| crystal | space group | case | functional | remark | result |
|---|---|---|---|---|---|
| β-MoSi2 | P6222 | (0001) surface, 4.4 Å film | PET-MAD-S 1.6 (machine-learned potential) | - | surface energy per unit area 2.0 J/m² |
| Pd4Ni2Si3 | Amm2 | (010) surface, 10.6 Å film | MACE-MPA-0 (machine-learned potential) | - | surface energy per unit area 1.7 J/m² |
| Ge1 S1 Se1 Sn1 | No. 160 | neutral Ge vacancy, 28-atom cell, from the pure elements | WC | doubtful: it includes the strain energy of another functional's geometry | formation energy 0.7 eV |
| TiTaS2 | Imm2 | (100) surface, 8.2 Å film | PET-MAD-S 1.6 (machine-learned potential) | - | surface energy per unit area 1.5 J/m² |
| Cu4 Li1 Y1 | No. 216 | Cd dopant on a Cu site, 1 in 16 | PBEsol | - | energy of substitution 0.2 eV |
| gamma TiAl | - | - | MACE-MPA-0 (machine-learned potential) | - | average volume per atom 16 Å³/atom |
| diamond-cubic Ge | - | (0 0 1)-oriented surface, 5.8 Å film, hydrogen-capped | PBE | - | electron affinity 3.4 eV |
| Mo1 S2 Se2 Sn1 | No. 156 | neutral antisite S on the Mo sublattice (site 1 of 2), 36-atom cell, from the pure elements | optB88-vdW | doubtful: it includes the strain energy of another functional's geometry | formation energy 4.3 eV |
| ScInN2 | R-3m | (11-20) surface, 14.8 Å film | HSE06 | - | computed Eg^dir 1.458 eV |
| Ge1 Ni1 Pd1 Si1 | No. 31 | (1 0 0)-oriented surface, 5.2 Å film | PBEsol | - | mean nearest-neighbor separation 2.308 angstrom; z_max − z_min of the slab's atomic positions 3.475 angstrom; shortest interatomic distance 2.246 angstrom |
| CaSrF4 | R-3m | neutral F interstitial, 24-atom cell, from the pure elements | PBEsol | - | formation energy 0.8 eV |
| As1 Cr1 Se4 | No. 10 | ultrathin sheet, 1 layer | LDA | - | electron work function 5.8 eV |